{"formula": "GaMo4Te8", "sg": "#216", "xc": "r2SCAN+rVV10", "electric field gradient Vzz at Ga [×10²¹ V/m²]": 0.36, "η of the EFG at Ga": 0.57, "Ga quadrupolar coupling constant CQ (absolute value) [MHz]": 1.49, "highest-frequency Ga NQR line [MHz]": 0.783, "electric field gradient Vzz at Mo [×10²¹ V/m²]": -2.18, "η of the EFG at Mo": 0.65}
{"formula": "K2AuTlO", "sg": "#11", "xc": "r2SCAN+rVV10", "electric field gradient Vzz at Tl [×10²¹ V/m²]": -58.0, "η of the EFG at Tl": 0.15, "electric field gradient Vzz at O [×10²¹ V/m²]": 5.01, "η of the EFG at O": 0.10, "O quadrupolar coupling constant CQ (absolute value) [MHz]": 3.10, "highest-frequency O NQR line [MHz]": 0.929}
{"formula": "Sr2CrF6", "sg": "#136", "xc": "r2SCAN+U", "electric field gradient Vzz at Sr [×10²¹ V/m²]": 6.76, "η of the EFG at Sr": 0.51, "Sr quadrupolar coupling constant CQ (absolute value) [MHz]": 49.8, "highest-frequency Sr NQR line [MHz]": 8.13, "electric field gradient Vzz at Cr [×10²¹ V/m²]": 10.2, "η of the EFG at Cr": 0.22}
{"formula": "K3Ce3MnS8", "sg": "#166", "xc": "r2SCAN+rVV10", "electric field gradient Vzz at K [×10²¹ V/m²]": -1.80, "η of the EFG at K": 0.33, "K quadrupolar coupling constant CQ (absolute value) [MHz]": 2.63, "highest-frequency K NQR line [MHz]": 1.34, "electric field gradient Vzz at Mn [×10²¹ V/m²]": 1.26, "η of the EFG at Mn": 0.01}
{"formula": "Cs2Li2NpSe4", "sg": "#12", "xc": "r2SCAN+rVV10", "electric field gradient Vzz at Cs [×10²¹ V/m²]": -6.66, "η of the EFG at Cs": 0.07, "Cs quadrupolar coupling constant CQ (absolute value) [MHz]": 0.552, "highest-frequency Cs NQR line [MHz]": 0.118, "electric field gradient Vzz at Li [×10²¹ V/m²]": -0.046, "η of the EFG at Li": 0.77}
{"formula": "Ca2Pd2Ge", "sg": "#43", "xc": "r2SCAN", "electric field gradient Vzz at Ca [×10²¹ V/m²]": -2.66, "η of the EFG at Ca": 0.76, "Ca quadrupolar coupling constant CQ (absolute value) [MHz]": 2.63, "highest-frequency Ca NQR line [MHz]": 0.529, "electric field gradient Vzz at Ge [×10²¹ V/m²]": -3.06, "η of the EFG at Ge": 0.71}
{"formula": "BaAg2SiO4", "sg": "#23", "xc": "r2SCAN", "electric field gradient Vzz at Ag [×10²¹ V/m²]": 13.1, "η of the EFG at Ag": 0.60, "electric field gradient Vzz at Ba [×10²¹ V/m²]": -9.65, "η of the EFG at Ba": 0.13, "Ba quadrupolar coupling constant CQ (absolute value) [MHz]": 55.1, "highest-frequency Ba NQR line [MHz]": 27.6}
{"formula": "YB2C2", "sg": "#140", "xc": "r2SCAN", "electric field gradient Vzz at Y [×10²¹ V/m²]": 0.98, "η of the EFG at Y": 0.00, "electric field gradient Vzz at B [×10²¹ V/m²]": 1.32, "η of the EFG at B": 0.31, "B quadrupolar coupling constant CQ (absolute value) [MHz]": 1.30, "highest-frequency B NQR line [MHz]": 0.660}
{"formula": "VCrMn", "sg": "#107", "xc": "r2SCAN", "electric field gradient Vzz at V [×10²¹ V/m²]": 2.07, "η of the EFG at V": 0.00, "V quadrupolar coupling constant CQ (absolute value) [MHz]": 2.60, "highest-frequency V NQR line [MHz]": 0.558, "electric field gradient Vzz at Cr [×10²¹ V/m²]": 0.49, "η of the EFG at Cr": 0.00}
{"formula": "La4PtIn12", "sg": "Im-3m", "xc": "r2SCAN", "electric field gradient Vzz at La [×10²¹ V/m²]": 6.56, "η of the EFG at La": 0.00, "La quadrupolar coupling constant CQ (absolute value) [MHz]": 32.7, "highest-frequency La NQR line [MHz]": 7.00, "electric field gradient Vzz at Pt [×10²¹ V/m²]": 0.00}
{"formula": "V2WMn", "sg": "#123", "xc": "r2SCAN", "electric field gradient Vzz at Mn [×10²¹ V/m²]": -2.48, "η of the EFG at Mn": 0.00, "Mn quadrupolar coupling constant CQ (absolute value) [MHz]": 19.8, "highest-frequency Mn NQR line [MHz]": 5.95}
{"formula": "CaAg2Sn2", "sg": "#139", "xc": "r2SCAN", "electric field gradient Vzz at Ca [×10²¹ V/m²]": 0.87, "η of the EFG at Ca": 0.00, "Ca quadrupolar coupling constant CQ (absolute value) [MHz]": 0.858, "highest-frequency Ca NQR line [MHz]": 0.184, "electric field gradient Vzz at Ag [×10²¹ V/m²]": -1.15, "η of the EFG at Ag": 0.00}
{"formula": "SrFeZnP", "sg": "P4/nmm", "xc": "r2SCAN+rVV10", "electric field gradient Vzz at Zn [×10²¹ V/m²]": 1.90, "η of the EFG at Zn": 0.51, "Zn quadrupolar coupling constant CQ (absolute value) [MHz]": 5.61, "highest-frequency Zn NQR line [MHz]": 1.61, "electric field gradient Vzz at P [×10²¹ V/m²]": 0.98, "η of the EFG at P": 0.10}
{"formula": "BaMgPtGa2", "sg": "#44", "xc": "r2SCAN", "electric field gradient Vzz at Ba [×10²¹ V/m²]": 7.82, "η of the EFG at Ba": 0.84, "Ba quadrupolar coupling constant CQ (absolute value) [MHz]": 44.6, "highest-frequency Ba NQR line [MHz]": 24.8, "electric field gradient Vzz at Mg [×10²¹ V/m²]": -1.28, "η of the EFG at Mg": 0.61}
{"formula": "Cd4Te2SeS", "sg": "#121", "xc": "r2SCAN+rVV10", "electric field gradient Vzz at S [×10²¹ V/m²]": -2.29, "η of the EFG at S": 0.00, "S quadrupolar coupling constant CQ (absolute value) [MHz]": 3.84, "highest-frequency S NQR line [MHz]": 1.92}
{"formula": "InSnICl2", "sg": "#1", "xc": "r2SCAN+rVV10", "electric field gradient Vzz at In [×10²¹ V/m²]": -5.17, "η of the EFG at In": 0.41, "In quadrupolar coupling constant CQ (absolute value) [MHz]": 96.6, "highest-frequency In NQR line [MHz]": 15.9, "electric field gradient Vzz at Sn [×10²¹ V/m²]": -13.3, "η of the EFG at Sn": 0.26}